gaseous BMe2(Me-amd), name: (N,N'-dimethylacetamidinato)dimethylborane by ωB97M-V without VV10//ωB97X-D3(BJ) (remark: not checked against measurements) => static electronic polarizability (αxx + αyy + αzz)/3 15.9 Å^3
gaseous TeCl(OtBu), name: (tert-butoxo)chlorotellurium by ωB97M-V without VV10//ωB97X-D3(BJ) (remark: not checked against measurements) => static electronic polarizability (αxx + αyy + αzz)/3 16.1 Å^3
gaseous NbCl5(SMe2), name: pentachloro(dimethyl sulfide)niobium by ωB97M-V without VV10//ωB97X-D3(BJ) (remark: not checked against measurements) => static electronic polarizability (αxx + αyy + αzz)/3 25.1 Å^3
gaseous VH(OEt)3, name: triethoxohydridovanadium by ωB97M-V without VV10//ωB97X-D3(BJ) (remark: not checked against measurements) => static electronic polarizability (αxx + αyy + αzz)/3 19.2 Å^3
gaseous SeMe(NiPr2), name: (diisopropylamido)(methyl)selenium by ωB97M-V without VV10//ωB97X-D3(BJ) (remark: not checked against measurements) => static electronic polarizability (αxx + αyy + αzz)/3 18.5 Å^3
gaseous BMe2(hfac), name: (hexafluoroacetylacetonato)dimethylborane by ωB97M-V without VV10//ωB97X-D3(BJ) (remark: not checked against measurements) => static electronic polarizability (αxx + αyy + αzz)/3 16.7 Å^3
gaseous MoCl5(OSiMe3), name: pentachloro(trimethylsiloxo)molybdenum by ωB97M-V without VV10//ωB97X-D3(BJ) (remark: not checked against measurements) => static electronic polarizability (αxx + αyy + αzz)/3 29.7 Å^3
gaseous TaCl4(Me-amd), name: tetrachloro(N,N'-dimethylacetamidinato)tantalum by ωB97M-V without VV10//ωB97X-D3(BJ) (remark: not checked against measurements) => static electronic polarizability (αxx + αyy + αzz)/3 24.8 Å^3